- intermediate of the gas-phase abstraction MoO2I2 + SiH3 → MoO2I + SiH3I, doublet, with both the old and the new bonds, off the path: r²SCAN-D4//ωB97X-D3(BJ) (remark: not checked against measurements) enthalpy change from the free reactants at 298 K -64.3 kJ mol⁻¹
- product complex of the gas-phase ligand exchange Ti(N(CH3)2)3Cp + BH3 → TiH(N(CH3)2)2Cp + BH2N(CH3)2, singlet state: PBE0-D3(BJ)//ωB97X-D3(BJ) (remark: not checked against measurements) enthalpy change from the free reactants at 298 K -173.6 kJ mol⁻¹
- reactant complex (RC) for the insertion reaction CuCl + SiCl$_2$ → Cu(SiCl$_3$) in the gas phase, singlet state: PBE0-D3(BJ)//ωB97X-D3(BJ) (remark: not checked against measurements) enthalpy change from the free reactants at 298 K -158.2 kJ mol⁻¹
- gas-phase Ti(CH$_3$)Cl$_3$ + Al(CH$_3$)$_3$ ligand-exchange product complex before dissociation into Ti(CH$_3$)$_2$Cl$_2$ and Al(CH$_3$)$_2$Cl, singlet state: PBE0-D3(BJ)//ωB97X-D3(BJ) (remark: not checked against measurements) enthalpy change from the free reactants at 298 K -70.8 kJ mol⁻¹
- the reactant complex of the gas-phase oxidative addition Rh(C2H4)Cp + HI → RhH(C2H4)CpI, singlet: PBE0-D3(BJ)//ωB97X-D3(BJ) (remark: not checked against measurements) enthalpy change from the free reactants at 298 K -77.5 kJ mol⁻¹
- reactant complex (RC) for the insertion reaction SiHCl$_3$ + SiH$_2$ → SiH$_2$ClSiHCl$_2$ in the gas phase, singlet state: r²SCAN-D4//ωB97X-D3(BJ) (remark: not checked against measurements) enthalpy change from the free reactants at 298 K -37.6 kJ mol⁻¹
- an intermediate of the gas-phase ligand exchange NbCl5 + Al(CH3)3 → Nb(CH3)Cl4 + Al(CH3)2Cl, singlet, with both the old and the new bonds: r²SCAN-D4//ωB97X-D3(BJ) (remark: not checked against measurements) enthalpy change from the free reactants at 298 K -75.0 kJ mol⁻¹
- reactant complex of the gas-phase reaction Al(CH3CH(CH3)O)(CH3)2 + HOSiH2OSiH2OH → Al(OSiH2OSiH2OH)(CH3)2 + CH3CH(CH3)OH, singlet; second reactant: a molecular model of a pair of neighbouring silanols; surface modeled: silica: PBE0-D3(BJ)//ωB97X-D3(BJ) (remark: not checked against measurements) enthalpy change from the free reactants at 298 K -114.4 kJ mol⁻¹